First-principles data

Compound  Space group  Functional  Result
Cs$_4$K$_2$O$_6$  Immm, orthorhombic  HSE06 under pressure (with r2SCAN's cells and pressures)  HSE06 band gap volume deformation potential -3.01 eV; HSE06 minimum direct gap deformation potential dE_g^dir/d ln V -3.12 eV
ScAuCd$_2$Te$_4$  R-3m, rhombohedral  HSE06 under pressure (with r2SCAN's cells and pressures)  HSE06 band gap volume deformation potential 3.35 eV
Ca4In2Te5  R-3m  HSE06 under pressure (with r2SCAN's cells and pressures)  HSE06 band gap volume deformation potential 8.02 eV; HSE06 minimum direct gap deformation potential dE_g^dir/d ln V 3.20 eV
CdTlI$_3$  Cc, monoclinic  HSE06 under pressure (with r2SCAN's cells and pressures)  HSE06 band gap volume deformation potential 4.00 eV; HSE06 minimum direct gap deformation potential dE_g^dir/d ln V 4.00 eV
ordered K$_{0.5}$Na$_{0.5}$Se$_{0.5}$S$_{0.5}$  P6$_3$mc, hexagonal  HSE06 under pressure (with r2SCAN+rVV10's cells and pressures)  HSE06 band gap volume deformation potential -0.07 eV; HSE06 minimum direct gap deformation potential dE_g^dir/d ln V -0.07 eV
ReNbLa$_2$N$_6$  R3, rhombohedral  HSE06 under pressure (with r2SCAN+rVV10's cells and pressures)  HSE06 band gap volume deformation potential 2.99 eV; HSE06 minimum direct gap deformation potential dE_g^dir/d ln V 4.31 eV